Computed values

ErHCl, 2D form
functional: r²SCAN+D3(BJ)
DOS within ~0.2 eV of EF: 2.083 states/eV per atom
spin polarization near the Fermi level: -97.15 %
maximum local spin moment: 2.789 μ_B

RuPtCoNi2Al3 in R3m, 1 + 1 superlattice
functional: MS0
net spin moment: 0.36 Bohr magnetons per atom